DFT results

- Sc2RuIn (space group P4/mmm), 4.5 GPa: PET-OMAD-S (machine-learned potential) min. optical phonon freq. at Γ (imag. as negative) 122.1 cm^-1
- ordered ZrTe0.75Se0.25 (space group C2): HSE06 hybrid DFT calculated VBM–CBM gap 0.00 eV